DFT results

1. Al(CH$_{3}$)$_{2}$* + ZrCl$_{4}$* → Al(CH$_{3}$)$_{2}$Cl* + ZrCl$_{3}$* over Al-terminated ZrAl$_{3}$(110) in the D0_23 structure: harmonic transition-state theory on r2SCAN+rVV10//rev-vdW-DF2 (remark: the same calculation in rev-vdW-DF2 missed its lab check on barriers) log10 of the forward rate constant in s⁻¹ at 200 °C, per site at unit coverages 2.6, log10 of the forward rate constant in s⁻¹ at 300 °C, per site at unit coverages 4.3, log10 of the forward rate constant in s⁻¹ at 400 °C, per site at unit coverages 5.6, common logarithm of the rate constant of the back reaction in s⁻¹ per site, at 300 °C and unit coverages 8.5
2. the reaction HCOOH* → HCOO* + H* on Ir(211) precovered with 1.6 (MeCp) per nm², 1.82 nm² cell: harmonic transition-state theory on optB88-vdW//rev-vdW-DF2 (remark: the same calculation in rev-vdW-DF2 missed its lab check on clean surfaces' barriers) base-10 logarithm of the forward reaction rate constant in s⁻¹ at 200 °C 12.6, base-10 logarithm of the forward reaction rate constant in s⁻¹ at 300 °C 12.7, base-10 logarithm of the forward reaction rate constant in s⁻¹ at 400 °C 12.7, common logarithm of the rate constant of the back reaction in s⁻¹ per site, at 300 °C and unit coverages 1.8
3. surface reaction NH$_{3}$* + Cl* → NH$_{2}$* + HCl* on the Al-terminated Ni$_{2}$Al$_{3}$(10-11) surface: harmonic transition-state theory on rev-vdW-DF2 (remark: this method missed its lab check on barriers; a lower minimum lies just before the saddle) log10 of the forward rate constant in s⁻¹ at 200 °C, per site at unit coverages -3.6, log10 of the forward rate constant in s⁻¹ at 300 °C, per site at unit coverages -0.9, log10 of the forward rate constant in s⁻¹ at 400 °C, per site at unit coverages 1.1
4. reaction Co(acac)2* → Co(CH3C(O)CHC(CH2)O)(acac)* + H* on Si-terminated CoSi2(111) precovered with 16.1 Si per nm², 1.49 nm² cell, acac: acetylacetonate: harmonic transition-state theory on optB88-vdW//rev-vdW-DF2 (remark: the same calculation in rev-vdW-DF2 missed its lab check on clean surfaces' barriers; may be too fast, as any rise to the separated fragments isn't counted) base-10 logarithm of the forward reaction rate constant in s⁻¹ at 200 °C 2.4, base-10 logarithm of the forward reaction rate constant in s⁻¹ at 300 °C 4.1, base-10 logarithm of the forward reaction rate constant in s⁻¹ at 400 °C 5.2, base-10 logarithm of the reactive sticking coefficient at 300 °C 0.0
5. reaction Zr(CH3O)(MeCp)2(CH3)* → Zr(CH3O)(MeCp)2(CH2)* + H* on Si-terminated ZrSi2(021) (axes c < a < b): harmonic transition-state theory on RPBE//rev-vdW-DF2 base-10 logarithm of the forward reaction rate constant in s⁻¹ at 200 °C 3.7, base-10 logarithm of the forward reaction rate constant in s⁻¹ at 300 °C 5.3, base-10 logarithm of the forward reaction rate constant in s⁻¹ at 400 °C 6.5, common logarithm of the rate constant of the back reaction in s⁻¹ per site, at 300 °C and unit coverages 0.1, base-10 logarithm of the reactive sticking coefficient at 300 °C -15.3
6. dissociation step CH$_{2}$C(CH$_{2}$)NCHC(a) → CH$_{2}$C(CH$_{2}$)N(a) + CHC(a) on the Si-terminated NiSi$_{2}$(111) slab with extra Si preadsorbed at an areal density of 15.6 nm⁻², surface cell area 1.15 nm²: harmonic transition-state theory on RPBE//rev-vdW-DF2 (remark: the surface itself rearranges; the barrier may be too high, as the path starts above the reactants' lowest state) base-10 logarithm of the forward reaction rate constant in s⁻¹ at 200 °C 0.1, base-10 logarithm of the forward reaction rate constant in s⁻¹ at 300 °C 2.5, base-10 logarithm of the forward reaction rate constant in s⁻¹ at 400 °C 4.2
7. Ru(C2H5)Cp(CO)2* → Ru(C2H4)Cp(CO)2* + H* on Ru(10-15) with 8.9 co-adsorbed NH per nm², surface cell area 1.69 nm²: harmonic transition-state theory on rev-vdW-DF2 (remark: this method missed its lab check on clean surfaces' barriers; may be too fast, as any rise to the separated fragments isn't counted) base-10 logarithm of the forward reaction rate constant in s⁻¹ at 200 °C 5.6, base-10 logarithm of the forward reaction rate constant in s⁻¹ at 300 °C 6.8, base-10 logarithm of the forward reaction rate constant in s⁻¹ at 400 °C 7.6, log10 of the unblocked reaction probability per gas-surface encounter at 300 °C (no blocking by the layer) -0.1
8. C$_{6}$H$_{6}$_ad + O_ad → cyclo[CCHCHCHCHCH]_ad + OH_ad on Rh(100): harmonic transition-state theory on optB88-vdW//rev-vdW-DF2 (remark: the same calculation in rev-vdW-DF2 missed its lab check on barriers) log10 of the forward rate constant in s⁻¹ at 200 °C, per site at unit coverages -0.9, log10 of the forward rate constant in s⁻¹ at 300 °C, per site at unit coverages 1.3, log10 of the forward rate constant in s⁻¹ at 400 °C, per site at unit coverages 2.9, common logarithm of the rate constant of the back reaction in s⁻¹ per site, at 300 °C and unit coverages 9.5
9. AlH$_{2}$I* → AlH$_{2}$* + I* on Al/Cu-terminated η2-CuAl(001) (axes b < c < a): harmonic transition-state theory on r2SCAN+rVV10//rev-vdW-DF2 (remark: the same calculation in rev-vdW-DF2 missed its lab check on barriers) base-10 logarithm of the forward reaction rate constant in s⁻¹ at 200 °C 10.4, base-10 logarithm of the forward reaction rate constant in s⁻¹ at 300 °C 10.7, base-10 logarithm of the forward reaction rate constant in s⁻¹ at 400 °C 10.9, common logarithm of the rate constant of the back reaction in s⁻¹ per site, at 300 °C and unit coverages 10.2, base-10 logarithm of the reactive sticking coefficient at 300 °C 0.0
10. reaction HMe-amd* → Me-amd* + H* on Co(0001), HMe-amd: N,N'-dimethylacetamidine, Me-amd: N,N'-dimethylacetamidinate: harmonic transition-state theory on r2SCAN+rVV10//rev-vdW-DF2 (remark: the same calculation in rev-vdW-DF2 missed its lab check on barriers) base-10 logarithm of the forward reaction rate constant in s⁻¹ at 200 °C 8.6, base-10 logarithm of the forward reaction rate constant in s⁻¹ at 300 °C 9.6, base-10 logarithm of the forward reaction rate constant in s⁻¹ at 400 °C 10.3, common logarithm of the rate constant of the back reaction in s⁻¹ per site, at 300 °C and unit coverages 3.2, base-10 logarithm of the reactive sticking coefficient at 300 °C 0.0
11. Ru(CO)$_{3}$* → Ru(CO)$_{2}$* + CO* on Al/Ru-terminated RuAl(110): harmonic transition-state theory on RPBE//rev-vdW-DF2 base-10 logarithm of the forward reaction rate constant in s⁻¹ at 200 °C 12.0, base-10 logarithm of the forward reaction rate constant in s⁻¹ at 300 °C 12.1, base-10 logarithm of the forward reaction rate constant in s⁻¹ at 400 °C 12.2, common logarithm of the rate constant of the back reaction in s⁻¹ per site, at 300 °C and unit coverages 7.8
12. reaction TiF4* + Si* → TiF3* + SiF* on Si/Ti-terminated C54-TiSi2(131) (axes a < b < c): harmonic transition-state theory on RPBE//rev-vdW-DF2 log10 of the forward rate constant in s⁻¹ at 200 °C, per site at unit coverages 2.9, log10 of the forward rate constant in s⁻¹ at 300 °C, per site at unit coverages 4.6, log10 of the forward rate constant in s⁻¹ at 400 °C, per site at unit coverages 5.9, common logarithm of the rate constant of the back reaction in s⁻¹ per site, at 300 °C and unit coverages 4.2
13. the reaction SiH2Cl2* → SiH2Cl* + Cl* on Si-terminated NbSi2(10-12) precovered with 9.1 Cl per nm², 1.53 nm² cell: harmonic transition-state theory on r2SCAN+rVV10//rev-vdW-DF2 (remark: the same calculation in rev-vdW-DF2 missed its lab check on clean surfaces' barriers; the surface itself rearranges; the layer rearranges into a lower form than its reference; an adsorbed state may be short-lived; it may split as it lands; the layer has a lower arrangement that the search missed; counts from the reactant's rearranged layer; the top may be too high, as its layer is in a higher form than the reactant's; the search may have missed a lower arrangement of the layer; may include a further rebuilding of the surface; only an estimate, as no saddle converged) base-10 logarithm of the forward reaction rate constant in s⁻¹ at 200 °C -10.1, base-10 logarithm of the forward reaction rate constant in s⁻¹ at 300 °C -6.5, base-10 logarithm of the forward reaction rate constant in s⁻¹ at 400 °C -4.1
14. NiSi(010) surface step CH$_{3}$C(CH$_{2}$)NH$_{2}$(ad) → CH$_{2}$C(CH$_{2}$)NH$_{2}$(ad) + H(ad) (Ni/Si-terminated, cell edges b < a < c): harmonic transition-state theory on r2SCAN+rVV10//rev-vdW-DF2 (remark: the same calculation in rev-vdW-DF2 missed its lab check on barriers; a much lower path may exist) base-10 logarithm of the forward reaction rate constant in s⁻¹ at 200 °C -2.7, base-10 logarithm of the forward reaction rate constant in s⁻¹ at 300 °C 0.2, base-10 logarithm of the forward reaction rate constant in s⁻¹ at 400 °C 2.3, common logarithm of the rate constant of the back reaction in s⁻¹ per site, at 300 °C and unit coverages 0.3, base-10 logarithm of the reactive sticking coefficient at 300 °C 0.0
15. reaction MoO2(acac)2* → MoO2(CH3C(O)CHC(CH2)O)(acac)* + H* on Mo(321), acac: acetylacetonate: harmonic transition-state theory on RPBE//rev-vdW-DF2 (remark: the barrier may be far too high, as the path may not begin at the reactant's lowest pose) base-10 logarithm of the forward reaction rate constant in s⁻¹ at 200 °C 9.5, base-10 logarithm of the forward reaction rate constant in s⁻¹ at 300 °C 10.1, base-10 logarithm of the forward reaction rate constant in s⁻¹ at 400 °C 10.6
16. the reaction H2* → 2 H* on Si-terminated TaSi2(10-12) precovered with 9.2 Cl per nm², 1.53 nm² cell: harmonic transition-state theory on RPBE//rev-vdW-DF2 (remark: the surface itself rearranges; the layer rearranges into a lower form than its reference; the layer has a lower arrangement that the search missed; counts from the reactant's rearranged layer; the top may be too high, as its layer is in a higher form than the reactant's; may include a further rebuilding of the surface; the layer is metastable; getting through the layer probably has a higher barrier) base-10 logarithm of the forward reaction rate constant in s⁻¹ at 200 °C 2.5, base-10 logarithm of the forward reaction rate constant in s⁻¹ at 300 °C 3.6, base-10 logarithm of the forward reaction rate constant in s⁻¹ at 400 °C 4.5
17. dissociation of adsorbed SiCl$_{2}$F$_{2}$ into SiClF$_{2}$* and Cl* on Si-terminated Mo$_{5}$Si$_{3}$(110): harmonic transition-state theory on r2SCAN+rVV10//rev-vdW-DF2 (remark: the same calculation in rev-vdW-DF2 missed its lab check on barriers) base-10 logarithm of the forward reaction rate constant in s⁻¹ at 200 °C 6.0, base-10 logarithm of the forward reaction rate constant in s⁻¹ at 300 °C 7.1, base-10 logarithm of the forward reaction rate constant in s⁻¹ at 400 °C 7.8, common logarithm of the rate constant of the back reaction in s⁻¹ per site, at 300 °C and unit coverages -4.4, base-10 logarithm of the reactive sticking coefficient at 300 °C -6.1
18. the reaction SiClI2* → SiClI* + I* on Si-terminated HfSi(210) (axes b < c < a): harmonic transition-state theory on r2SCAN+rVV10//rev-vdW-DF2 (remark: the same calculation in rev-vdW-DF2 missed its lab check on barriers) base-10 logarithm of the forward reaction rate constant in s⁻¹ at 200 °C 11.8, base-10 logarithm of the forward reaction rate constant in s⁻¹ at 300 °C 11.9, base-10 logarithm of the forward reaction rate constant in s⁻¹ at 400 °C 12.0, common logarithm of the rate constant of the back reaction in s⁻¹ per site, at 300 °C and unit coverages 9.4
19. the reaction Al(C2H5)3* + NiCl2* → Al(C2H5)3Cl* + NiCl* on Al-terminated NiAl(100): harmonic transition-state theory on r2SCAN+rVV10//rev-vdW-DF2 (remark: the same calculation in rev-vdW-DF2 missed its lab check on barriers; close to its periodic image, so may depend on the cell's size; the barrier may be far too high, as the path may not begin at the reactant's lowest pose; only an estimate, as no saddle converged) log10 of the forward rate constant in s⁻¹ at 200 °C, per site at unit coverages 7.4, log10 of the forward rate constant in s⁻¹ at 300 °C, per site at unit coverages 8.2, log10 of the forward rate constant in s⁻¹ at 400 °C, per site at unit coverages 8.8, common logarithm of the rate constant of the back reaction in s⁻¹ per site, at 300 °C and unit coverages 8.9
20. the reaction Hf(CH3)2Cp2* + H* → Hf(CH3)Cp2* + CH4* on Hf/N-terminated HfN(100): harmonic transition-state theory on rev-vdW-DF2 (remark: this method missed its lab check on barriers; an adsorbed state has a lower form, perhaps behind a barrier; further bonds break past the saddle) log10 of the forward rate constant in s⁻¹ at 200 °C, per site at unit coverages -6.3, log10 of the forward rate constant in s⁻¹ at 300 °C, per site at unit coverages -3.1, log10 of the forward rate constant in s⁻¹ at 400 °C, per site at unit coverages -0.9
21. reaction Al(iPr-amd)I* → Al(iPr-amd)* + I* on Al/Cu-terminated θ-CuAl2(101), iPr-amd: N,N'-diisopropylacetamidinate: harmonic transition-state theory on optB88-vdW//rev-vdW-DF2 (remark: the same calculation in rev-vdW-DF2 missed its lab check on barriers) base-10 logarithm of the forward reaction rate constant in s⁻¹ at 200 °C 12.5, base-10 logarithm of the forward reaction rate constant in s⁻¹ at 300 °C 12.9, base-10 logarithm of the forward reaction rate constant in s⁻¹ at 400 °C 13.1, common logarithm of the rate constant of the back reaction in s⁻¹ per site, at 300 °C and unit coverages 13.1
22. the reaction Si3H8* → SiH3SiH2* + SiH3* on Si-terminated MnP-type RhSi(011) (axes b < a < c) precovered with 12.6 Si per nm², 1.58 nm² cell: harmonic transition-state theory on optB88-vdW//rev-vdW-DF2 (remark: the same calculation in rev-vdW-DF2 missed its lab check on clean surfaces' barriers; the search may have missed a lower arrangement of the layer) base-10 logarithm of the forward reaction rate constant in s⁻¹ at 200 °C 3.6, base-10 logarithm of the forward reaction rate constant in s⁻¹ at 300 °C 5.1, base-10 logarithm of the forward reaction rate constant in s⁻¹ at 400 °C 6.1, common logarithm of the rate constant of the back reaction in s⁻¹ per site, at 300 °C and unit coverages -3.4, base-10 logarithm of the reactive sticking coefficient at 300 °C -5.6
23. reaction Mo(N(CH3)2)4* → Mo(CH3NCH2)(N(CH3)2)3* + H* on Mo/Si-terminated tetragonal MoSi2(110): harmonic transition-state theory on RPBE//rev-vdW-DF2 base-10 logarithm of the forward reaction rate constant in s⁻¹ at 200 °C 6.9, base-10 logarithm of the forward reaction rate constant in s⁻¹ at 300 °C 8.0, base-10 logarithm of the forward reaction rate constant in s⁻¹ at 400 °C 8.8, common logarithm of the rate constant of the back reaction in s⁻¹ per site, at 300 °C and unit coverages 7.2, base-10 logarithm of the reactive sticking coefficient at 300 °C -11.2
24. CCHCHO* + O* → CCHCO* + OH* on Pt(111): harmonic transition-state theory on r2SCAN+rVV10//rev-vdW-DF2 (remark: the same calculation in rev-vdW-DF2 missed its lab check on barriers) log10 of the forward rate constant in s⁻¹ at 200 °C, per site at unit coverages -1.7, log10 of the forward rate constant in s⁻¹ at 300 °C, per site at unit coverages 0.9, log10 of the forward rate constant in s⁻¹ at 400 °C, per site at unit coverages 2.8, common logarithm of the rate constant of the back reaction in s⁻¹ per site, at 300 °C and unit coverages -2.0